r2SCAN molecular dynamics run on initially clean Al(111) with 3.6 F atoms added per nm², recoil ejection of AlF from the surface, outward-normal kick to the whole AlF group incl. shared ligands, 8 Al-Al and 1 F-Al bonds to the surface, Al 3.72 Å below the highest atom, 0.83 nm² cell, 0 K, single trajectory at 4.942 eV recoil finished: greatest atomic displacement in the substrate at the instant the recoiling AlF escapes = 1.27 Å
HSE06 on r2SCAN geometries run on SiC (space group F-43m), stretched along [100] with all other stress components relaxed to a constant 2 GPa hydrostatic tension, stress and strain in excess of their hydrostatic values (remark: on a coarse k-mesh that may miss the band edges) finished: Eg at σ_max(r2SCAN) = 0.17 eV
HSE06 ΔSCF on r2SCAN+rVV10 geometries run on clean m-ZrO2(-111), Zr atom (bonded to 4 N, and to 2 O of the surface) of intact adsorbed Zr(NEtMe)4, at a coverage of 0.75/nm² (remark: not checked against measurements; less sure for a transition metal in a compound) finished: core-level Zr 3d5/2 binding-energy shift (relative to Zr bonded to 4 N in gaseous Zr(NEtMe)4) = 0.51 eV
transition-state theory with Eckart tunneling on PW6B95-D3(BJ)//ωB97X-D3(BJ) run on gas-phase reaction Al(CH3)I2 + HI → AlI3 + CH4 (remark: the same calculation in ωB97M-V missed its lab check on rates) finished: log₁₀[k∞(100 °C)/(cm³ molec⁻¹ s⁻¹)] = -16.7, log₁₀[k∞(200 °C)/(cm³ molec⁻¹ s⁻¹)] = -16.1, log₁₀[k∞(300 °C)/(cm³ molec⁻¹ s⁻¹)] = -15.7, log₁₀[k∞(400 °C)/(cm³ molec⁻¹ s⁻¹)] = -15.5
DFT-HSE06 run on sapphire (Al2O3), Li at the Al position, M_tot = 1 μ_B at q = +1, M_tot = 0 μ_B at q = 0 (remark: such values missed their lab check) finished: effective vibrational quantum ħΩ at charge +1 along the generalized coordinate Q between charge states +1 and 0 = 56 meV, lattice relaxation energy in charge state 0, starting from the relaxed structure of charge state +1 = 1.58 eV, Huang–Rhys factor in charge state 0, starting from the geometry of charge state +1 = 23, effective vibrational quantum ħΩ at charge 0 along the generalized coordinate Q between charge states +1 and 0 = 62 meV, full width at half maximum of the emission band at 0 K for electron capture at charge +1 = 0.82 eV
rev-vdW-DF2 run on reaction MoH2(EtCp)2* → MoH(EtCp)2* + H* on Mo(110) precovered with 1.7 (EtCp) per nm², surface cell area 1.75 nm² (remark: this method missed its lab check on clean surfaces' barriers) finished: transition-state energy referenced to the vapour-phase reactant = -3.75 eV, difference in gas-referenced transition-state energy between the covered and clean surfaces (covered − clean) = 0.86 eV
DFT-HSE06 run on ferroelectric orthorhombic HfO2, pair made of Sr at the Hf position and Sr at the Hf position, charge 0, spin 1, about C1 symmetry, nucleus: Sr with 8 O at 2.32 to 3.02 Å, part of the defect, 2.32 Å from the atom with the most spin (remark: the electron may be partly the host's own) finished: ⁸⁷Sr quadrupolar coupling constant CQ = 45.9 MHz, asymmetry parameter of the electric-field-gradient (EFG) tensor = 0.65, atomic spin population (Voronoi partitioning) = 0.029 electrons, s-projected spin magnetization within the atom's PAW sphere = 0.008 electrons, p-projected spin magnetization within the atom's PAW sphere = 0.017 electrons, d-orbital spin population in the atom's PAW sphere = 0.017 electrons
PBE0-D3(BJ)//ωB97X-D3(BJ) run on ligand-exchange intermediate for Rh(CH2CHCH2)3(g) + TiCl4(g) → Rh(CH2CHCH2)2Cl(g) + Ti(CH2CHCH2)Cl3(g), spin singlet, original and newly formed bonds coexisting (remark: not checked against measurements) finished: ΔH(298 K) relative to separated reactants = -0.8 kJ mol⁻¹
ωB97M-V//ωB97X-D3(BJ) run on gas-phase dissociation AsMe2(OiPr)⁺ → AsMe(OiPr)⁺ + CH3 (remark: not checked against measurements) finished: E_diss at 0 K = 1.79 eV
DFT-r2SCAN run on amorphous In-Ga-Zn oxide (In:Ga:Zn = 3:2:1), Ga atom (bonded to 4 O at 1.84 to 1.88 Å), defect-free, quenched sample 5 (remark: such values missed their lab check; a learned potential made the glass) finished: ⁷¹Ga QCC (C_Q) = 9.9 MHz, EFG tensor asymmetry = 0.21
r2SCAN+rVV10 run on freestanding (110)-oriented film of SnO2 in the α-PbO2 structure (Pbcn, 2 cation layers thick), indices based on a 4.7 × 5.7 × 5.2 Å unit cell, bare surfaces (remark: this method missed its lab check) finished: expansion (+) or contraction (−) of the 1–2 cation layer spacing relative to bulk (numbering starts at the outermost layer, both faces averaged) = -1.8 %
DFT-r2SCAN run on MoP (space group P-6m2), vacancy-mediated Ga diffusion, substitutional on the Mo site, paired with V_Mo (remark: not checked against measurements; a structure wasn't relaxed in its final electronic state) finished: binding energy of the solute–vacancy pair (positive values mean binding) = 0.51 eV
DFT-r2SCAN run on amorphous In-Zn-O with In:Zn = 1:2, Zn atom (bonded to 4 O; 2.50 Å from the defect) at an O vacancy (charge +2; the missing O was bonded to 2 In and 2 Zn; nearest metals In at 2.4 Å, In at 2.4 Å, Zn at 2.5 Å, Zn at 2.5 Å and Zn at 2.8 Å) (remark: such values missed their lab check; a learned potential made the glass; includes a lasting rearrangement of the glass) finished: ⁶⁷Zn C_Q = -34.0 MHz, EFG tensor asymmetry = 0.30
PBEsol on rescaled r2SCAN geometries run on Ir (space group Fm-3m), decohesion at a (100) layer of interstitial hydrogen atoms, Γ_H = 27.08 nm⁻² (2 per primitive 2D cell), cell charge q = 0, cleaved between atomic planes spaced by 1.92 Å (remark: the guests by themselves already part the crystal) finished: change in relaxed cleavage energy per hydrogen atom (energy of segregation from the crystal to the cleaved surface, negative means embrittlement) = -1.51 eV, relative change in relaxed cleavage energy compared with the pristine crystal = -98.7 %
DFT-r2SCAN run on defect complex V_O + 2 H near the heterointerface of an amorphous ZrO2 film on amorphous SiO2, z = 0.3 Å into amorphous ZrO2, with z = 0 at interface 1 (remark: one site in one model; shallow levels aren't counted; the passivant doesn't stay bonded at the defect; a nearby site is lower; a lower state of another sort isn't counted) finished: stable charge state q at EF = EV (amorphous ZrO2) = 4 e, stable charge state at the CBM of amorphous ZrO2 = -2 e
DFT-r2SCAN run on TaN (space group P-6m2), (10-10) cleavage with B replacing N atoms at the fracture plane, WC-type structure, 2.95 B per nm² or 1 per 4 primitive cells of the plane, neutral cell, cut between atomic planes 1.70 Å apart, with N outermost on one side and Ta on the other, with B on the relaxed surface after cleaving (remark: r2SCAN probably overstates the clean faces' magnetism; the clean faces are a reconstruction, which may need heat to form) finished: electron work function (of the face with B, on the side cut with Ta outermost) = 4.38 eV